- cubic AlAs (aluminum arsenide) (F-43m), [111] tensile test at a constant confining pressure of 8 GPa, other stresses relaxed, stress and strain measured from the hydrostatically compressed state: PBEsol true stress in tension at 15% strain 19.7 GPa, true stress in tension at 17.5% strain 21.8 GPa, true stress in tension at 20% strain 23.3 GPa, true stress in tension at 22.5% strain 23.7 GPa, true stress in tension at 25% strain 23.8 GPa, true stress in tension at 27.5% strain 23.3 GPa